Calculated properties

rVV10 run on TaHfS3Se (space group No. 156) finished: lowest q = 0 optical phonon frequency ν_opt (minus sign if imaginary) = 24.36 cm^-1
PET-OMat-S (machine-learned potential) run on Mn5Sc (space group No. 216) (remark: not the ground state) finished: lowest q = 0 optical phonon frequency ν_opt (minus sign if imaginary) = 141.1 cm^-1
PBEsol run on NiPt2Co (space group No. 10) finished: lowest q = 0 optical phonon frequency ν_opt (minus sign if imaginary) = 72.37 cm^-1
PET-OMat-S (machine-learned potential) run on SnBe2SiAs4 (space group No. 82), biaxially strained by +1.6% in the (110) plane finished: lowest q = 0 optical phonon frequency ν_opt (minus sign if imaginary) = 93.66 cm^-1
PBEsol run on AlLuY2O6 (space group No. 148), (10-10)-plane biaxial strain: +2%, cell clamped out of plane finished: lowest q = 0 optical phonon frequency ν_opt (minus sign if imaginary) = 130.5 cm^-1, average electronic part of the relative permittivity = 4.269, isotropically averaged refractive index n(λ → ∞) = 2.066
PET-MAD-S 1.6 (machine-learned potential) run on W5Mo (space group P4/mmm), on the lattice of Nb5Mo finished: lowest q = 0 optical phonon frequency ν_opt (minus sign if imaginary) = 70.76 cm^-1
PET-OMAD-S (machine-learned potential) run on In2S2Se (space group No. 44) finished: lowest q = 0 optical phonon frequency ν_opt (minus sign if imaginary) = 12.36 cm^-1
r2SCAN run on V (space group No. 191) finished: lowest q = 0 optical phonon frequency ν_opt (minus sign if imaginary) = -188.2 cm^-1
HSE06 run on YWO4 (space group Cmmm), -2% biaxial strain in the (001) plane finished: lowest q = 0 optical phonon frequency ν_opt (minus sign if imaginary) = -63.96 cm^-1
PBEsol run on GaScN2 (space group No. 156), uniaxial ε_[1-100] = -4.5%, ε⊥ = 0 finished: lowest q = 0 optical phonon frequency ν_opt (minus sign if imaginary) = 133.4 cm^-1
r2SCAN+D3(BJ) run on GeSbSe3 (space group No. 148), +0.5% uniaxial strain parallel to [1-100] finished: lowest q = 0 optical phonon frequency ν_opt (minus sign if imaginary) = 32.79 cm^-1
r2SCAN+D3(BJ)-ATM run on Cs3FrBr4 (space group No. 65), (010)-plane biaxial strain: -2.25%, cell clamped out of plane finished: lowest q = 0 optical phonon frequency ν_opt (minus sign if imaginary) = 18.92 cm^-1, average electronic part of the relative permittivity = 2.561, isotropically averaged refractive index n(λ → ∞) = 1.600
r2SCAN run on Mo2YLaN6 (space group No. 38), biaxially strained by -2.25% in the (010) plane finished: lowest q = 0 optical phonon frequency ν_opt (minus sign if imaginary) = 89.67 cm^-1
r2SCAN run on SrPd (space group R-3m), on the lattice of SrCu finished: lowest q = 0 optical phonon frequency ν_opt (minus sign if imaginary) = 74.51 cm^-1
PBEsol run on TlRb2CsCl4 (space group No. 10) finished: lowest q = 0 optical phonon frequency ν_opt (minus sign if imaginary) = 26.03 cm^-1, average electronic part of the relative permittivity = 2.815, isotropically averaged refractive index n(λ → ∞) = 1.678
HISS run on InNi2PdSb (space group No. 156) finished: lowest q = 0 optical phonon frequency ν_opt (minus sign if imaginary) = 93.10 cm^-1
r2SCAN+D3(BJ) run on BiSeBr (space group P21/m) finished: lowest q = 0 optical phonon frequency ν_opt (minus sign if imaginary) = 29.43 cm^-1
r2SCAN run on ZrSiO4 (space group I-4m2) finished: lowest q = 0 optical phonon frequency ν_opt (minus sign if imaginary) = 118.3 cm^-1
PBEsol run on KAlSe2 (space group I-42d) finished: lowest q = 0 optical phonon frequency ν_opt (minus sign if imaginary) = 48.77 cm^-1, average electronic part of the relative permittivity = 4.771, isotropically averaged refractive index n(λ → ∞) = 2.184, birefringence Δn (ne − no) = -0.072
r2SCAN run on Y2ZrP3 (space group I4/mmm), -0.5% biaxial strain in the (001) plane finished: lowest q = 0 optical phonon frequency ν_opt (minus sign if imaginary) = 106.5 cm^-1
HISS run on Ir2MoTi3 (space group No. 65) finished: lowest q = 0 optical phonon frequency ν_opt (minus sign if imaginary) = 124.5 cm^-1
MACE-MPA-0+D3(BJ) (machine-learned potential) run on CaSrSb2O4Cl2 (space group No. 38) finished: lowest q = 0 optical phonon frequency ν_opt (minus sign if imaginary) = 72.86 cm^-1
LDA run on SnPb3Se3Te (space group No. 160) finished: lowest q = 0 optical phonon frequency ν_opt (minus sign if imaginary) = 32.62 cm^-1
rVV10 run on Ga3InTe2Se2 (space group No. 160), biaxially strained by -0.5% in the (0001) plane finished: lowest q = 0 optical phonon frequency ν_opt (minus sign if imaginary) = 19.30 cm^-1
PBEsol run on NiBaO3 (space group No. 186), uniaxial ε_[11-20] = +3%, ε⊥ = 0 finished: lowest q = 0 optical phonon frequency ν_opt (minus sign if imaginary) = 51.94 cm^-1
SevenNet-0 (machine-learned potential) run on AlAg2La2 (space group No. 71) finished: lowest q = 0 optical phonon frequency ν_opt (minus sign if imaginary) = 52.97 cm^-1
PBEsol run on KNaSeO4 (space group No. 82) finished: lowest q = 0 optical phonon frequency ν_opt (minus sign if imaginary) = 55.61 cm^-1
PBEsol run on Cu4IrTa (space group No. 216) finished: lowest q = 0 optical phonon frequency ν_opt (minus sign if imaginary) = 96.93 cm^-1, dimensionless electron–phonon coupling λel-ph = 0.122, mean free path of electrons at room temperature = 14.26 nm
rVV10 run on Zr3Te5Se (space group No. 146) finished: lowest q = 0 optical phonon frequency ν_opt (minus sign if imaginary) = 65.59 cm^-1
PBEsol run on ScBiO3 (space group Cc), +3% biaxial strain in the (001) plane, other dimensions held finished: lowest q = 0 optical phonon frequency ν_opt (minus sign if imaginary) = 38.13 cm^-1
PET-MAD-S 1.6 (machine-learned potential) run on ZnCdMg2S4 (space group No. 160) finished: lowest q = 0 optical phonon frequency ν_opt (minus sign if imaginary) = 66.47 cm^-1
BEEF-vdW run on InTi2HfB (space group No. 123) finished: lowest q = 0 optical phonon frequency ν_opt (minus sign if imaginary) = 106.2 cm^-1